DFT results

film of chalcopyrite CaGeN2(001) on cubic Cu3VS4(100)
functional: r²SCAN+rVV10 with HSE06 band edges
valence offset (film less substrate): 0.06 eV
conduction offset (film less substrate): 2.06 eV

film of cubic strontium fluoride (111) on trigonal MgAl2C2(0001)
functional: r²SCAN+rVV10 with HSE06 band edges
valence offset (film less substrate): -6.93 eV
conduction offset (film less substrate): -0.38 eV

film of trigonal GST(0001) on cubic indium arsenide (111)A
functional: r²SCAN+rVV10 with HSE06 band edges
valence offset (film less substrate): -0.25 eV
conduction offset (film less substrate): -0.20 eV

film of antiperovskite K3OI(100) on orthorhombic lead zirconate (001)
functional: r²SCAN+rVV10 with HSE06 band edges
valence offset (film less substrate): 0.42 eV
conduction offset (film less substrate): -0.75 eV